Simulation summary

Calculations on Pd migration by the vacancy mechanism in ScAl (Pm-3m) (on Al's site, paired with a vacancy of Al, rich limits set by the pure elements or spontaneous vacancies, ignoring other compounds) with optB86b-vdW on r²SCAN geometries (remark: the same calculation in r2SCAN missed its lab check; the whole cell distorts, so it may depend on the cell's size; an upper bound; diffusion in real samples may be far faster) yield an activation energy of diffusion with equilibrium vacancies, Sc-rich of 2.83 eV and an activation energy of diffusion with equilibrium vacancies, Al-rich of 3.78 eV.

Calculations on vacancy-mediated migration of Na in W₂C (tungsten semicarbide) (P3̄1m, #162) (W-substitutional, in a pair with V_W, rich limits at Δμi = 0 or zero vacancy formation energy, whichever is reached first, without other compounds) with RPBE on r²SCAN geometries (remark: the same calculation in r2SCAN missed its lab check; diffusion in real samples may be far faster) yield an activation energy of diffusion with equilibrium vacancies, W-rich of 4.49 eV and an activation energy of diffusion with equilibrium vacancies, C-rich of 4.44 eV.